{"compound": "hydroxylated α-cristobalite SiO2(101) with 4.9 single silanols per nm²", "system": "reaction O-H* + ZrCp(NMe2)3 → O-Zr(C5H5)(NMe2)2* + HNMe2 (first ligand exchange), 1.63 nm² simulation cell", "method": "HSE06-D3(BJ)//r²SCAN+rVV10", "remark": "r2SCAN+rVV10 missed its lab check on barriers; a barrierless path may exist; a higher saddle may lie on the way; the saddle covers only a later part of the step", "E_a from the start of the path [eV]": 0.22, "saddle-point energy relative to the separated reactants [eV]": -1.12, "reverse activation energy from the adsorbed products [eV]": 0.31, "E_a,overall incl. desorption (largest energy increase from any state to a later one) [eV]": 0.22}
{"compound": "otherwise H-terminated Si(001)-(2×1)", "system": "reaction Ge2H5* → GeH* + GeH4(g) (elimination from an adsorbed fragment; the group's GeH3 leaves with one of its own H atoms) at the two atoms of one dimer (Si-Ge2H5 and Si-H), 2.36 nm² simulation cell", "method": "rev-vdW-DF2//r²SCAN+rVV10", "remark": "not checked against measurements; the saddle covers only part of the step", "E_a from the start of the path [eV]": 1.37, "reverse barrier from an intermediate [eV]": 0.15, "E_a,overall incl. desorption (largest energy increase from any state to a later one) [eV]": 1.48}